Simulation summary

With DFT (r2SCAN), we obtain for K4Cu4AlF15 in Pm, No. 6 an energy relative to the most stable decomposition products of 21 meV atom⁻¹.
With r²SCAN+rVV10, we obtain for In(OH)3 in Cc, No. 9 an energy relative to the most stable decomposition products of 16 meV atom⁻¹.
Calculations on RbNaHfF6 in P4/nmm, No. 129 with DFT (r2SCAN) yield an energy relative to the most stable decomposition products of 11 meV atom⁻¹.
Calculations on NaCaScO3 in C2/m, No. 12 with DFT (r2SCAN) yield an energy relative to the most stable decomposition products of 19 meV atom⁻¹.
Calculations on CsCuF6 in Pnnm, No. 58 with DFT (r2SCAN) yield an energy relative to the most stable decomposition products of 22 meV atom⁻¹.
Calculations on OsAsTe in Fdd2 with DFT (r2SCAN) yield an energy relative to the most stable decomposition products of 25 meV atom⁻¹.
With r²SCAN+rVV10, we obtain for CsZnP in P63/mmc an energy relative to the most stable decomposition products of -79 meV atom⁻¹.
Calculations on NaPd2H2 in R-3m, No. 166 with DFT (r2SCAN) yield an energy relative to the most stable decomposition products of 36 meV atom⁻¹ and a D(EF) of 0.22 per eV per atom.